DFT results

compound  case  theory  remark  quadrupole coupling C_Q of ⁶⁷Zn [MHz]
amorphous oxide of Ga and Zn in the atomic ratio 1:2  Zn atom (bonded to 4 O; 3.51 Å from the defect) at an O vacancy with one H 2.1 Å away (charge +1; as H on metal; the missing O was bonded to 3 Ga; the metals nearest to the vacant site are Ga at 1.9 Å, Ga at 2.2 Å, Ga at 2.4 Å, Zn at 2.6 Å and Zn at 2.7 Å)  LAK on r²SCAN geometries  such values missed their lab check; a learned potential made the glass  29.6
amorphous oxide of Ga and Zn in the atomic ratio 1:5  Zn atom (bonded to 4 O at 1.94 to 2.04 Å), quenched, defect-free, sample ID 5  LAK on r²SCAN geometries  such values missed their lab check; a learned potential made the glass  21.0